CH3CH(CH3)CHC(CH3)CH3 adsorbed on Ru(10-11); detailed balance with unit sticking on optB88-vdW//rev-vdW-DF2 (remark: the same calculation in rev-vdW-DF2 missed its lab check on binding energies); log10 of the rate constant for desorption in s⁻¹ at 200 °C 2.9; log10 of the rate constant for desorption in s⁻¹ at 300 °C 5.7; log10 of the rate constant for desorption in s⁻¹ at 400 °C 7.6
MoBr<sub>4</sub>/β-Mo<sub>2</sub>N(001) (mixed Mo/N termination); detailed balance with unit sticking on r²SCAN+rVV10//rev-vdW-DF2 (remark: the same calculation in rev-vdW-DF2 missed its lab check on binding energies; may include the slab's own magnetism); log10 of the rate constant for desorption in s⁻¹ at 200 °C -51.5; log10 of the rate constant for desorption in s⁻¹ at 300 °C -39.3; log10 of the rate constant for desorption in s⁻¹ at 400 °C -30.7
adsorbed RuCl2(CO)3 on Al-terminated RuAl(100); detailed balance with unit sticking on optB88-vdW//rev-vdW-DF2 (remark: the same calculation in rev-vdW-DF2 missed its lab check on binding energies; some starts fell apart, so it may be short-lived); log10 of the rate constant for desorption in s⁻¹ at 200 °C -30.5; log10 of the rate constant for desorption in s⁻¹ at 300 °C -22.1; log10 of the rate constant for desorption in s⁻¹ at 400 °C -16.2
Br* on N/Ti-terminated TiN(100); detailed balance with unit sticking on rev-vdW-DF2 (remark: this method missed its lab check on binding energies); log10 of the rate constant for desorption in s⁻¹ at 200 °C -22.9; log10 of the rate constant for desorption in s⁻¹ at 300 °C -16.5; log10 of the rate constant for desorption in s⁻¹ at 400 °C -12.0
AlH2(iPr-amd) adsorbed on Cu(111), iPr-amd: N,N'-diisopropylacetamidinate; detailed balance with unit sticking on rev-vdW-DF2 (remark: this method missed its lab check on binding energies; some starts fell apart, so it may be short-lived); log10 of the rate constant for desorption in s⁻¹ at 200 °C -0.3; log10 of the rate constant for desorption in s⁻¹ at 300 °C 2.8; log10 of the rate constant for desorption in s⁻¹ at 400 °C 5.0
HCl* on Si-terminated C54-TiSi<sub>2</sub>(111); detailed balance with unit sticking on optB88-vdW//rev-vdW-DF2 (remark: the same calculation in rev-vdW-DF2 missed its lab check on binding energies); log10 of the rate constant for desorption in s⁻¹ at 200 °C 11.5; log10 of the rate constant for desorption in s⁻¹ at 300 °C 11.9; log10 of the rate constant for desorption in s⁻¹ at 400 °C 12.1
TaCl<sub>3</sub>* on Si-terminated TaSi<sub>2</sub>(10-12); detailed balance with unit sticking on optB88-vdW//rev-vdW-DF2 (remark: the same calculation in rev-vdW-DF2 missed its lab check on binding energies; the surface itself rearranges); log10 of the rate constant for desorption in s⁻¹ at 200 °C -26.0; log10 of the rate constant for desorption in s⁻¹ at 300 °C -18.4; log10 of the rate constant for desorption in s⁻¹ at 400 °C -13.1
BH<sub>2</sub>N(C(CH<sub>3</sub>)(NCH<sub>3</sub>))(CH<sub>3</sub>) on Ni(111); detailed balance with unit sticking on optB88-vdW//rev-vdW-DF2 (remark: the same calculation in rev-vdW-DF2 missed its lab check on binding energies); log10 of the rate constant for desorption in s⁻¹ at 200 °C -4.4; log10 of the rate constant for desorption in s⁻¹ at 300 °C -0.1; log10 of the rate constant for desorption in s⁻¹ at 400 °C 2.8